Computed values

We ran DFT-PBEsol on K2MgZnSTe2 (space group Cm) and found that its E<sub>f</sub> is -0.96 eV per atom. We ran DFT-r2SCAN on copper selenophosphate (space group P-43m) and found that its E<sub>f</sub> is -0.18 eV per atom.